Relaxed structures from a DFT study of Al on Zn's site at the threading edge (a-type) dislocation in ZnO (P63mc)

They can include metastable forms and reference structures, such as a clean host or a free molecule. Learned potentials proposed many of the starting structures, and made any amorphous part.

The defect in the perfect supercell (AlO336Zn335, charge -1), relaxed in r2SCAN:
672
Lattice="17.7938 -19.6126 0 21.0291 19.6126 0 0 0 10.4225" pbc="T T T"
Al 17.794 -17.745 0.016
Zn 16.166 -14.948 0.012
Zn 19.422 -14.948 0.012
Zn 17.794 -12.135 0.002
Zn 1.609 -0.94 0.011
Zn 4.858 -0.937 0.002
Zn 33.965 -0.937 0.002
Zn 37.215 -0.94 0.012
Zn 3.236 1.879 0.012
Zn 35.587 1.879 0.012
O 17.794 -17.745 1.809
O 16.183 -14.958 1.979
O 19.405 -14.958 1.979
O 22.64 -14.947 1.972
O 14.566 -12.15 1.968
O 21.022 -12.15 1.968
O 11.327 -12.143 1.965
O 17.794 -12.15 1.978
O 24.261 -12.144 1.965
O 9.707 -9.34 1.962
O 12.944 -9.344 1.963
O 16.177 -9.343 1.966
O 19.41 -9.343 1.966
O 22.643 -9.344 1.963
O 25.88 -9.341 1.962
O 8.088 -6.537 1.962
O 11.325 -6.539 1.962
O 14.559 -6.539 1.962
O 17.794 -6.539 1.963
O 21.028 -6.539 1.962
O 24.263 -6.539 1.961
O 27.499 -6.538 1.961
O 30.735 -6.536 1.962
O 6.468 -3.733 1.966
O 9.705 -3.736 1.963
O 12.941 -3.736 1.961
O 16.176 -3.736 1.961
O 19.411 -3.736 1.961
O 22.646 -3.736 1.961
O 25.882 -3.736 1.961
O 29.118 -3.735 1.963
O 32.355 -3.733 1.966
O 1.608 -0.921 1.979
O 4.846 -0.93 1.977
O 8.085 -0.933 1.966
O 11.322 -0.933 1.962
O 14.558 -0.933 1.961
O 17.794 -0.933 1.96
O 21.029 -0.934 1.96
O 24.265 -0.934 1.961
O 27.501 -0.934 1.962
O 30.738 -0.933 1.966
O 33.977 -0.929 1.978
O 37.215 -0.921 1.979
O 3.219 1.87 1.979
O 6.459 1.866 1.968
O 9.7 1.868 1.963
O 12.938 1.868 1.961
O 16.175 1.868 1.96
O 19.411 1.868 1.96
O 22.648 1.868 1.96
O 25.884 1.868 1.961
O 29.123 1.867 1.963
O 32.364 1.866 1.968
O 35.604 1.87 1.979
O 8.084 4.668 1.965
O 11.321 4.67 1.962
O 14.558 4.67 1.96
O 17.794 4.67 1.96
O 21.029 4.67 1.96
O 24.265 4.67 1.96
O 27.502 4.67 1.961
O 30.738 4.668 1.965
O 33.977 4.666 1.972
O 9.704 7.471 1.962
O 12.94 7.473 1.961
O 16.176 7.473 1.96
O 19.412 7.473 1.96
O 22.647 7.473 1.96
O 25.883 7.472 1.961
O 29.119 7.472 1.962
O 11.323 10.274 1.961
O 14.559 10.276 1.961
O 17.794 10.276 1.961
O 21.029 10.276 1.961
O 24.264 10.275 1.961
O 27.5 10.275 1.961
O 16.178 13.081 1.963
O 19.412 13.079 1.964
O 22.646 13.079 1.964
O 25.88 13.08 1.963
O 17.798 15.888 1.968
O 21.029 15.885 1.972
O 24.26 15.888 1.968
Zn 14.551 -15.872 2.621
Zn 17.794 -15.87 2.614
Zn 21.037 -15.872 2.621
Zn 12.94 -13.073 2.596
Zn 16.176 -13.076 2.609
Zn 19.412 -13.076 2.609
Zn 22.648 -13.073 2.596
Zn 11.323 -10.273 2.59
Zn 14.559 -10.276 2.593
Zn 17.794 -10.272 2.597
Zn 21.028 -10.275 2.593
Zn 24.264 -10.273 2.591
Zn 27.5 -10.273 2.589
Zn 9.706 -7.471 2.589
Zn 12.942 -7.473 2.589
Zn 16.176 -7.471 2.591
Zn 19.412 -7.471 2.591
Zn 22.646 -7.473 2.589
Zn 25.882 -7.471 2.588
Zn 29.117 -7.471 2.588
Zn 4.852 -4.668 2.593
Zn 8.089 -4.67 2.591
Zn 11.324 -4.671 2.589
Zn 14.559 -4.67 2.588
Zn 17.794 -4.669 2.589
Zn 21.029 -4.669 2.588
Zn 24.264 -4.67 2.588
Zn 27.499 -4.67 2.589
Zn 30.734 -4.67 2.591
Zn 3.235 -1.868 2.609
Zn 6.472 -1.869 2.597
Zn 9.706 -1.868 2.591
Zn 12.941 -1.868 2.588
Zn 16.176 -1.867 2.588
Zn 19.411 -1.867 2.588
Zn 22.647 -1.867 2.588
Zn 25.882 -1.868 2.588
Zn 29.117 -1.868 2.591
Zn 32.351 -1.868 2.597
Zn 35.588 -1.868 2.609
Zn 1.624 0.93 2.614
Zn 4.853 0.934 2.609
Zn 8.086 0.934 2.593
Zn 11.322 0.935 2.589
Zn 14.558 0.935 2.588
Zn 17.794 0.935 2.587
Zn 21.029 0.935 2.587
Zn 24.265 0.935 2.588
Zn 27.501 0.934 2.589
Zn 30.737 0.935 2.593
Zn 33.97 0.935 2.609
Zn 37.199 0.931 2.614
Zn 6.473 3.736 2.596
Zn 9.707 3.736 2.59
Zn 12.941 3.736 2.588
Zn 16.176 3.736 2.587
Zn 19.412 3.736 2.587
Zn 22.647 3.736 2.587
Zn 25.882 3.736 2.588
Zn 29.116 3.736 2.59
Zn 32.35 3.736 2.596
Zn 8.089 6.538 2.591
Zn 11.324 6.538 2.588
Zn 14.559 6.538 2.588
Zn 17.794 6.538 2.587
Zn 21.029 6.538 2.587
Zn 24.265 6.538 2.587
Zn 27.499 6.538 2.588
Zn 30.734 6.538 2.591
Zn 12.942 9.34 2.588
Zn 16.176 9.34 2.588
Zn 19.412 9.34 2.588
Zn 22.647 9.339 2.588
Zn 25.882 9.34 2.588
Zn 29.116 9.34 2.588
Zn 14.56 12.143 2.589
Zn 17.794 12.141 2.59
Zn 21.029 12.141 2.591
Zn 24.265 12.141 2.59
Zn 27.499 12.142 2.589
Zn 16.178 14.945 2.593
Zn 19.41 14.941 2.596
Zn 22.648 14.941 2.596
Zn 21.029 17.736 2.621
O 14.565 -15.881 4.596
O 17.794 -15.894 4.576
O 21.023 -15.881 4.596
O 12.944 -13.077 4.574
O 16.179 -13.086 4.586
O 19.409 -13.086 4.586
O 22.644 -13.077 4.574
O 11.325 -10.274 4.569
O 14.561 -10.278 4.572
O 17.794 -10.276 4.575
O 21.027 -10.278 4.572
O 24.262 -10.274 4.569
O 27.498 -10.273 4.567
O 9.706 -7.472 4.567
O 12.942 -7.473 4.568
O 16.177 -7.473 4.569
O 19.411 -7.472 4.569
O 22.645 -7.473 4.568
O 25.881 -7.472 4.567
O 29.117 -7.471 4.567
O 4.85 -4.665 4.572
O 8.088 -4.669 4.569
O 11.324 -4.67 4.567
O 14.559 -4.67 4.567
O 17.794 -4.669 4.567
O 21.029 -4.67 4.567
O 24.264 -4.67 4.566
O 27.499 -4.669 4.567
O 30.735 -4.668 4.569
O 3.227 -1.86 4.586
O 6.468 -1.866 4.575
O 9.705 -1.868 4.569
O 12.941 -1.867 4.567
O 16.176 -1.867 4.566
O 19.411 -1.867 4.566
O 22.647 -1.867 4.566
O 25.882 -1.868 4.567
O 29.118 -1.867 4.569
O 32.355 -1.866 4.575
O 35.596 -1.859 4.586
O 1.603 0.943 4.576
O 4.842 0.937 4.586
O 8.083 0.934 4.572
O 11.321 0.935 4.568
O 14.558 0.935 4.566
O 17.794 0.935 4.566
O 21.029 0.935 4.566
O 24.265 0.935 4.566
O 27.502 0.934 4.568
O 30.74 0.935 4.572
O 33.981 0.937 4.586
O 37.22 0.943 4.576
O 6.467 3.734 4.574
O 9.704 3.735 4.569
O 12.94 3.736 4.566
O 16.176 3.737 4.566
O 19.411 3.737 4.566
O 22.647 3.737 4.566
O 25.883 3.736 4.566
O 29.119 3.735 4.569
O 32.355 3.734 4.574
O 8.086 6.537 4.569
O 11.323 6.538 4.567
O 14.558 6.538 4.566
O 17.794 6.539 4.566
O 21.029 6.539 4.566
O 24.265 6.538 4.566
O 27.501 6.538 4.567
O 30.736 6.537 4.569
O 12.941 9.341 4.566
O 16.176 9.341 4.566
O 19.411 9.341 4.566
O 22.647 9.341 4.566
O 25.882 9.34 4.566
O 29.118 9.34 4.567
O 14.559 12.144 4.568
O 17.794 12.144 4.569
O 21.029 12.144 4.569
O 24.264 12.143 4.569
O 27.499 12.143 4.568
O 16.179 14.948 4.572
O 19.412 14.947 4.574
O 22.646 14.947 4.574
O 21.029 17.753 4.596
Zn 17.794 -17.745 5.239
Zn 16.179 -14.943 5.221
Zn 19.409 -14.943 5.221
Zn 22.653 -14.939 5.205
Zn 11.322 -12.139 5.197
Zn 14.558 -12.14 5.204
Zn 17.794 -12.136 5.206
Zn 21.03 -12.14 5.204
Zn 24.266 -12.139 5.198
Zn 9.706 -9.339 5.195
Zn 12.942 -9.339 5.196
Zn 16.175 -9.337 5.199
Zn 19.412 -9.336 5.199
Zn 22.646 -9.339 5.196
Zn 25.882 -9.339 5.195
Zn 8.089 -6.538 5.195
Zn 11.325 -6.538 5.194
Zn 14.559 -6.536 5.195
Zn 17.794 -6.536 5.196
Zn 21.029 -6.536 5.195
Zn 24.263 -6.538 5.194
Zn 27.499 -6.538 5.194
Zn 30.734 -6.538 5.195
Zn 6.473 -3.738 5.199
Zn 9.708 -3.736 5.196
Zn 12.942 -3.735 5.194
Zn 16.176 -3.734 5.194
Zn 19.412 -3.734 5.194
Zn 22.646 -3.735 5.194
Zn 25.881 -3.736 5.194
Zn 29.115 -3.736 5.196
Zn 32.35 -3.738 5.199
Zn 1.619 -0.931 5.221
Zn 4.857 -0.936 5.206
Zn 8.091 -0.935 5.199
Zn 11.325 -0.934 5.195
Zn 14.559 -0.933 5.194
Zn 17.794 -0.933 5.193
Zn 21.029 -0.933 5.193
Zn 24.264 -0.933 5.194
Zn 27.498 -0.934 5.195
Zn 30.732 -0.934 5.199
Zn 33.966 -0.936 5.206
Zn 37.205 -0.931 5.221
Zn 3.234 1.866 5.221
Zn 6.472 1.868 5.204
Zn 9.706 1.868 5.196
Zn 12.941 1.868 5.194
Zn 16.176 1.869 5.193
Zn 19.412 1.869 5.193
Zn 22.647 1.869 5.193
Zn 25.882 1.868 5.194
Zn 29.117 1.868 5.196
Zn 32.351 1.869 5.204
Zn 35.589 1.866 5.221
Zn 8.09 4.67 5.198
Zn 11.324 4.67 5.194
Zn 14.559 4.67 5.193
Zn 17.794 4.67 5.193
Zn 21.029 4.67 5.193
Zn 24.264 4.67 5.193
Zn 27.499 4.67 5.194
Zn 30.733 4.671 5.197
Zn 33.964 4.673 5.205
Zn 9.706 7.472 5.195
Zn 12.941 7.472 5.194
Zn 16.176 7.472 5.193
Zn 19.411 7.472 5.193
Zn 22.647 7.472 5.193
Zn 25.882 7.472 5.193
Zn 29.116 7.473 5.195
Zn 11.323 10.273 5.194
Zn 14.558 10.274 5.194
Zn 17.793 10.273 5.194
Zn 21.029 10.273 5.194
Zn 24.265 10.273 5.194
Zn 27.5 10.274 5.194
Zn 16.176 13.076 5.196
Zn 19.411 13.073 5.197
Zn 22.647 13.073 5.197
Zn 25.883 13.075 5.196
Zn 17.793 15.876 5.204
Zn 21.029 15.87 5.205
Zn 24.265 15.876 5.204
O 17.794 -17.745 7.215
O 16.189 -14.953 7.208
O 19.398 -14.953 7.208
O 22.644 -14.944 7.184
O 11.325 -12.143 7.176
O 14.562 -12.146 7.183
O 17.794 -12.142 7.185
O 21.026 -12.146 7.184
O 24.263 -12.142 7.177
O 9.706 -9.34 7.173
O 12.943 -9.342 7.175
O 16.176 -9.341 7.177
O 19.412 -9.34 7.178
O 22.645 -9.342 7.175
O 25.881 -9.34 7.173
O 8.088 -6.538 7.173
O 11.324 -6.539 7.173
O 14.559 -6.538 7.173
O 17.794 -6.538 7.174
O 21.029 -6.538 7.173
O 24.263 -6.539 7.173
O 27.499 -6.538 7.173
O 30.735 -6.537 7.173
O 6.47 -3.735 7.177
O 9.706 -3.736 7.174
O 12.941 -3.736 7.173
O 16.176 -3.735 7.172
O 19.412 -3.735 7.172
O 22.647 -3.736 7.172
O 25.881 -3.736 7.173
O 29.117 -3.735 7.174
O 32.353 -3.735 7.178
O 1.616 -0.918 7.208
O 4.852 -0.933 7.185
O 8.088 -0.933 7.178
O 11.323 -0.933 7.173
O 14.558 -0.933 7.172
O 17.794 -0.933 7.172
O 21.029 -0.933 7.172
O 24.265 -0.933 7.172
O 27.5 -0.934 7.173
O 30.736 -0.933 7.178
O 33.971 -0.933 7.185
O 37.207 -0.918 7.208
O 3.22 1.861 7.208
O 6.465 1.867 7.184
O 9.703 1.868 7.175
O 12.939 1.868 7.173
O 16.175 1.868 7.172
O 19.412 1.869 7.171
O 22.647 1.868 7.172
O 25.884 1.868 7.172
O 29.12 1.868 7.175
O 32.358 1.867 7.184
O 35.603 1.861 7.208
O 8.086 4.669 7.177
O 11.322 4.67 7.173
O 14.558 4.67 7.172
O 17.794 4.67 7.171
O 21.029 4.67 7.171
O 24.265 4.67 7.172
O 27.501 4.67 7.173
O 30.737 4.669 7.176
O 33.972 4.668 7.184
O 9.705 7.471 7.173
O 12.941 7.472 7.172
O 16.176 7.472 7.172
O 19.412 7.472 7.172
O 22.647 7.472 7.172
O 25.882 7.472 7.172
O 29.118 7.472 7.173
O 11.323 10.273 7.172
O 14.559 10.275 7.173
O 17.794 10.275 7.173
O 21.029 10.275 7.173
O 24.264 10.274 7.173
O 27.5 10.274 7.173
O 16.177 13.078 7.175
O 19.412 13.077 7.176
O 22.646 13.077 7.176
O 25.881 13.078 7.175
O 17.796 15.883 7.183
O 21.029 15.88 7.184
O 24.262 15.883 7.183
Zn 14.55 -15.872 7.811
Zn 17.794 -15.877 7.823
Zn 21.038 -15.872 7.811
Zn 12.938 -13.071 7.808
Zn 16.177 -13.067 7.811
Zn 19.411 -13.067 7.811
Zn 22.65 -13.072 7.808
Zn 11.322 -10.272 7.802
Zn 14.559 -10.271 7.805
Zn 17.794 -10.267 7.806
Zn 21.029 -10.271 7.805
Zn 24.265 -10.272 7.802
Zn 27.5 -10.273 7.8
Zn 9.706 -7.472 7.8
Zn 12.941 -7.472 7.801
Zn 16.176 -7.469 7.802
Zn 19.412 -7.469 7.802
Zn 22.647 -7.471 7.801
Zn 25.882 -7.471 7.8
Zn 29.117 -7.472 7.8
Zn 4.855 -4.671 7.805
Zn 8.09 -4.671 7.802
Zn 11.325 -4.671 7.8
Zn 14.559 -4.669 7.8
Zn 17.794 -4.668 7.8
Zn 21.029 -4.668 7.8
Zn 24.264 -4.67 7.8
Zn 27.498 -4.67 7.8
Zn 30.733 -4.671 7.802
Zn 3.243 -1.871 7.811
Zn 6.476 -1.871 7.806
Zn 9.709 -1.869 7.802
Zn 12.942 -1.867 7.8
Zn 16.176 -1.867 7.799
Zn 19.412 -1.867 7.799
Zn 22.647 -1.867 7.799
Zn 25.881 -1.868 7.8
Zn 29.114 -1.869 7.802
Zn 32.347 -1.871 7.806
Zn 35.58 -1.871 7.811
Zn 1.618 0.934 7.824
Zn 4.86 0.929 7.811
Zn 8.09 0.933 7.805
Zn 11.324 0.934 7.801
Zn 14.558 0.935 7.799
Zn 17.794 0.935 7.799
Zn 21.029 0.935 7.799
Zn 24.265 0.935 7.799
Zn 27.499 0.934 7.801
Zn 30.733 0.933 7.805
Zn 33.964 0.93 7.811
Zn 37.205 0.934 7.823
Zn 6.476 3.737 7.808
Zn 9.708 3.736 7.802
Zn 12.942 3.736 7.8
Zn 16.176 3.736 7.799
Zn 19.412 3.736 7.798
Zn 22.647 3.736 7.799
Zn 25.881 3.736 7.8
Zn 29.115 3.736 7.802
Zn 32.347 3.737 7.808
Zn 8.09 6.539 7.803
Zn 11.324 6.538 7.8
Zn 14.559 6.538 7.799
Zn 17.794 6.538 7.799
Zn 21.029 6.538 7.799
Zn 24.264 6.538 7.799
Zn 27.499 6.538 7.8
Zn 30.733 6.539 7.803
Zn 12.941 9.34 7.8
Zn 16.176 9.339 7.8
Zn 19.411 9.339 7.8
Zn 22.647 9.339 7.8
Zn 25.882 9.339 7.8
Zn 29.116 9.34 7.8
Zn 14.559 12.141 7.801
Zn 17.793 12.14 7.802
Zn 21.029 12.139 7.802
Zn 24.265 12.14 7.802
Zn 27.5 12.141 7.801
Zn 16.175 14.942 7.805
Zn 19.41 14.938 7.808
Zn 22.648 14.938 7.808
Zn 21.029 17.735 7.811
O 14.572 -15.885 9.791
O 21.016 -15.885 9.791
O 12.95 -13.081 9.787
O 16.194 -13.107 9.793
O 19.394 -13.107 9.793
O 22.637 -13.081 9.787
O 11.327 -10.276 9.78
O 14.566 -10.285 9.784
O 17.794 -10.281 9.786
O 21.022 -10.285 9.784
O 24.26 -10.276 9.78
O 27.497 -10.274 9.779
O 9.707 -7.472 9.779
O 12.944 -7.476 9.78
O 16.177 -7.474 9.78
O 19.411 -7.474 9.78
O 22.644 -7.476 9.78
O 25.88 -7.473 9.778
O 29.117 -7.471 9.778
O 4.846 -4.658 9.784
O 8.087 -4.668 9.78
O 11.324 -4.671 9.779
O 14.559 -4.67 9.778
O 17.794 -4.67 9.778
O 21.029 -4.67 9.778
O 24.263 -4.671 9.778
O 27.499 -4.67 9.779
O 30.736 -4.668 9.78
O 6.464 -1.864 9.786
O 9.704 -1.868 9.78
O 12.94 -1.868 9.778
O 16.176 -1.867 9.778
O 19.411 -1.867 9.777
O 22.647 -1.867 9.777
O 25.883 -1.868 9.778
O 29.119 -1.867 9.78
O 32.359 -1.864 9.786
O 3.217 -1.836 9.793
O 35.606 -1.836 9.793
O 4.817 0.935 9.793
O 8.074 0.934 9.784
O 11.318 0.935 9.78
O 14.556 0.935 9.778
O 17.793 0.935 9.777
O 21.03 0.935 9.777
O 24.267 0.935 9.778
O 27.505 0.934 9.78
O 30.749 0.934 9.784
O 34.006 0.935 9.793
O 6.461 3.731 9.787
O 9.701 3.734 9.78
O 12.939 3.736 9.778
O 16.175 3.737 9.777
O 19.412 3.737 9.777
O 22.648 3.737 9.777
O 25.884 3.736 9.778
O 29.122 3.734 9.78
O 32.362 3.731 9.787
O 8.083 6.535 9.781
O 11.321 6.538 9.779
O 14.558 6.539 9.777
O 17.794 6.539 9.777
O 21.029 6.539 9.777
O 24.265 6.539 9.777
O 27.502 6.538 9.778
O 30.74 6.535 9.781
O 12.941 9.341 9.778
O 16.176 9.342 9.778
O 19.412 9.343 9.778
O 22.647 9.342 9.778
O 25.883 9.341 9.778
O 29.118 9.34 9.779
O 14.561 12.146 9.779
O 17.794 12.147 9.78
O 21.029 12.148 9.781
O 24.264 12.146 9.78
O 27.497 12.146 9.78
O 16.183 14.955 9.784
O 19.412 14.954 9.787
O 22.646 14.954 9.786
O 21.029 17.761 9.791
O 17.794 -16.05 9.863
O 1.468 1.021 9.863
O 37.355 1.021 9.863
Zn 22.648 -14.942 10.417
Zn 11.326 -12.142 10.409
Zn 14.567 -12.148 10.413
Zn 21.02 -12.148 10.413
Zn 24.262 -12.142 10.409
Zn 9.708 -9.34 10.406
Zn 12.945 -9.343 10.408
Zn 16.177 -9.337 10.411
Zn 19.411 -9.337 10.411
Zn 22.642 -9.343 10.408
Zn 25.88 -9.34 10.406
Zn 8.09 -6.538 10.407
Zn 11.326 -6.539 10.406
Zn 14.559 -6.537 10.407
Zn 17.794 -6.536 10.407
Zn 21.029 -6.537 10.407
Zn 24.262 -6.539 10.405
Zn 27.498 -6.538 10.405
Zn 30.734 -6.538 10.406
Zn 6.473 -3.737 10.411
Zn 9.708 -3.737 10.407
Zn 12.942 -3.736 10.406
Zn 16.176 -3.735 10.405
Zn 19.412 -3.734 10.405
Zn 22.646 -3.735 10.405
Zn 25.88 -3.736 10.405
Zn 29.115 -3.736 10.407
Zn 32.35 -3.736 10.411
Zn 8.09 -0.935 10.411
Zn 11.324 -0.934 10.407
Zn 14.559 -0.933 10.405
Zn 17.794 -0.933 10.405
Zn 21.029 -0.933 10.405
Zn 24.264 -0.933 10.405
Zn 27.499 -0.934 10.406
Zn 30.733 -0.935 10.411
Zn 6.46 1.864 10.413
Zn 9.701 1.867 10.407
Zn 12.939 1.868 10.405
Zn 16.175 1.869 10.404
Zn 19.412 1.869 10.404
Zn 22.648 1.869 10.404
Zn 25.884 1.868 10.405
Zn 29.122 1.867 10.407
Zn 32.362 1.864 10.413
Zn 8.086 4.668 10.409
Zn 11.322 4.67 10.406
Zn 14.558 4.67 10.404
Zn 17.794 4.671 10.404
Zn 21.029 4.671 10.404
Zn 24.265 4.67 10.404
Zn 27.501 4.67 10.406
Zn 30.737 4.668 10.409
Zn 33.969 4.67 10.417
Zn 9.704 7.471 10.406
Zn 12.94 7.473 10.405
Zn 16.176 7.473 10.404
Zn 19.412 7.473 10.404
Zn 22.647 7.473 10.404
Zn 25.883 7.472 10.405
Zn 29.119 7.472 10.406
Zn 11.322 10.273 10.405
Zn 14.559 10.276 10.405
Zn 17.794 10.275 10.405
Zn 21.029 10.276 10.405
Zn 24.265 10.275 10.405
Zn 27.5 10.275 10.405
Zn 16.177 13.081 10.407
Zn 19.411 13.078 10.409
Zn 22.648 13.078 10.409
Zn 25.881 13.08 10.407
Zn 17.795 15.888 10.413
Zn 21.029 15.876 10.417
Zn 24.263 15.888 10.413
